TaNbGe in Pnma | r2SCAN meta-GGA | density of states within about 0.4 eV of the Fermi level 0.367 states/eV per atom
Mg7YZn5 in C2, Cd substituting for Zn (12-fold site), 1 in 10 | r2SCAN meta-GGA | density of states within about 0.4 eV of the Fermi level 0.303 states/eV per atom
NbWS4 in R3m, neutral point defect V_S (site 7 of 8), 36-atom cell | r2SCAN meta-GGA | density of states within about 0.4 eV of the Fermi level 0.380 states/eV per atom
HfTi3C2N2 in Pmmm | r2SCAN meta-GGA | density of states within about 0.4 eV of the Fermi level 0.289 states/eV per atom
PtAgCu2 in P4/mmm | r2SCAN+rVV10 | density of states within about 0.4 eV of the Fermi level 0.371 states/eV per atom
ScCu9Al2 in C2/m, neutral point defect Al_Cu (7-fold site), 36-atom cell | r2SCAN+D3(BJ)-ATM | density of states within about 0.4 eV of the Fermi level 0.427 states/eV per atom
epsilon-TiO, point defect Sr_Ti (6-fold site), 1 in 18 | r2SCAN meta-GGA | density of states within about 0.4 eV of the Fermi level 0.199 states/eV per atom
CsNaCd2Sb2 in P-3m1, point defect Ge_Sb, 1 in 8 | DFT (PBEsol) | density of states within about 0.4 eV of the Fermi level 0.270 states/eV per atom
CoRuAg3Cu3 in P2/m | DFT (PBEsol) | density of states within about 0.4 eV of the Fermi level 0.694 states/eV per atom | spin polarisation near the Fermi level -31.95 % | largest spin moment on one atom 1.625 μB | energy of mixing from Co2Ag3Cu3 and Ru2Ag3Cu3 in the R-3m structure 4.577 meV/atom
Ba4GeP in P4/mmm, neutral Ba vacancy, 24-atom cell | DFT (PBEsol) (remark: doubtful: the average over energy may be far from the value at the Fermi level itself, and can even change the other way) | density of states within about 0.4 eV of the Fermi level 0.589 states/eV per atom
Ru3RhAl4 in P4/mmm, Sn substituting for Al (next to 4 Rh and 4 Ru), 1 in 16 | rVV10 (remark: doubtful) | density of states within about 0.4 eV of the Fermi level 0.588 states/eV per atom
Sc3ZrO6 in P21/m, As substituting for O (site 2 of 6), 1 in 24 | r2SCAN meta-GGA | density of states within about 0.4 eV of the Fermi level 0.092 states/eV per atom
MgPtP in Pmc21, point defect B_P (site 1 of 2), 1 in 8 | HISS | density of states within about 0.4 eV of the Fermi level 0.156 states/eV per atom
Ca2In3 in Fdd2, Mg substituting for In (site 1 of 2), 1 in 18 | r2SCAN+SOC | density of states within about 0.4 eV of the Fermi level 0.468 states/eV per atom
MgY2Cu2 in P4/mbm, neutral point defect Mg_Y, 30-atom cell | DFT-LDA | density of states within about 0.4 eV of the Fermi level 0.824 states/eV per atom
Ti4O5 in I4/m, Ag substituting for Ti, 1 in 16 | MGGAC | density of states within about 0.4 eV of the Fermi level 0.335 states/eV per atom
RuAl6 in Cmcm, Co substituting for Ru, 1 in 4 | r2SCAN meta-GGA | density of states within about 0.4 eV of the Fermi level 0.284 states/eV per atom
FeCo2Pt in P4mm | DFT (PBEsol) | density of states within about 0.4 eV of the Fermi level 1.030 states/eV per atom | spin polarisation near the Fermi level -46.76 % | largest spin moment on one atom 2.717 μB
YbPt3 in Pm-3m | HSE12s | density of states within about 0.4 eV of the Fermi level 1.798 states/eV per atom
Ba4In2O in I41/amd, Zn substituting for In, 1 in 8 | HSE06 hybrid DFT | density of states within about 0.4 eV of the Fermi level 0.346 states/eV per atom
Ir3Ge7-type Mo3Sb7 | TPSS | density of states within about 0.4 eV of the Fermi level 0.834 states/eV per atom
Heusler VNi2Al | DFT-LDA | density of states within about 0.4 eV of the Fermi level 1.079 states/eV per atom
BaYCu2Ge2 in P-3m1, neutral Y vacancy, 24-atom cell | DFT (PBEsol) | density of states within about 0.4 eV of the Fermi level 0.473 states/eV per atom
Ir3Rh15Al16Ga2 in C2/m, far pair | r2SCAN meta-GGA | density of states within about 0.4 eV of the Fermi level 0.331 states/eV per atom | interaction energy of the pair (negative for attraction) 0.004 eV
Sc4Ge2N in I4/mmm | SOGGA11 | density of states within about 0.4 eV of the Fermi level 0.646 states/eV per atom
TaNb2WS8 in Imm2, neutral S vacancy (site 1 of 4), 24-atom cell | r2SCAN+D3(BJ) (remark: doubtful: the cells may differ in a second way, such as a distortion that only some of them made, so their differences needn't come from the stated change) | density of states within about 0.4 eV of the Fermi level 0.481 states/eV per atom
Hf2In4Ga in P4/mbm | DFT-LDA | density of states within about 0.4 eV of the Fermi level 0.488 states/eV per atom
HfPd4In3 in I4/mmm, neutral point defect Pd_Hf, 32-atom cell | DFT-LDA | density of states within about 0.4 eV of the Fermi level 0.367 states/eV per atom
MoP2 in Cmc21, point defect Nb_Mo, 1 in 12 | r2SCAN meta-GGA | density of states within about 0.4 eV of the Fermi level 0.195 states/eV per atom
Rh3PtAl4 in P4/mmm | rev-vdW-DF2 | density of states within about 0.4 eV of the Fermi level 0.319 states/eV per atom
SrAgAl6 in P4/mmm, point defect Cu_Ag, 1 in 4 | r2SCAN meta-GGA | density of states within about 0.4 eV of the Fermi level 0.251 states/eV per atom
La4Rh3 in I-43d, neutral Rh vacancy, 28-atom cell | HSE06 hybrid DFT (remark: doubtful: the average over energy may be far from the value at the Fermi level itself, and can even change the other way) | density of states within about 0.4 eV of the Fermi level 0.492 states/eV per atom